Calculated properties

CH₃CO/Ir(211) adsorption system; rev-vdW-DF2; shortest bond from adsorbate C to surface Ir 1.96 Å; shortest bond from adsorbate O to surface Ir 2.10 Å; C-H bond length within the adsorbate 1.10 Å; C-C bond length within the adsorbate 1.50 Å; C-O bond length within the adsorbate 1.28 Å